{"formula": "ordered Hf0.5Zr0.5O2", "sg": "Pc", "case": "La–W defect pair (La_Hf–W_Hf), polar orthorhombic phase, Hf and Zr in alternate (001) planes, charge -1, spin 1, about C1 symmetry, nucleus: W with 7 O at 2.02 to 2.19 Å, part of the defect and with the most spin", "xc": "DD-PBE0 on HSE06 geometries", "remark": "transition-metal guests' couplings missed their lab check; the orbital term is left out, and may be large; the isotropic part lacks core polarization", "axial ¹⁸³W hyperfine coupling b (A∥ = a + 2b) [MHz]": 8.13}
{"formula": "InGaZnO4", "sg": "P2/m", "case": "W on In's site next to a vacancy of In, Ga and Zn ordered in rows, charge -1, spin 1/2, on the In site with 6 O at a mean 2.19 Å and the In site with 6 O at a mean 2.19 Å, about C1 symmetry, nucleus: W with 6 O at 1.81 to 2.16 Å, part of the defect and with the most spin", "xc": "r²SCAN on HSE06 geometries", "remark": "transition-metal guests' couplings missed their lab check; sensitive to the k-mesh; the orbital term is left out, and may be large; the isotropic part lacks core polarization; in a test radical the isotropic part was over 25% off the all-electron value", "axial ¹⁸³W hyperfine coupling b (A∥ = a + 2b) [MHz]": -29.6}